bare Ru(0001), surface Ru atom (bonded to 9 Ru, and to C of the adsorbate; 0.1 Å above the adsorbate-free surface's top heavy atom) beside reacted COS (split into CO (on Ru) and S (on Ru)), coverage 0.99 per nm² | RPBE ΔSCF on r²SCAN+rVV10 geometries (remark: its lab check passed, but had no case like this; other products may be lower) | Ru 3d5/2 BE (vs. E_F, one-point calibration to experiment): 279.92 eV | Ru 3d5/2 binding energy shift relative to the substrate peak: -0.07 eV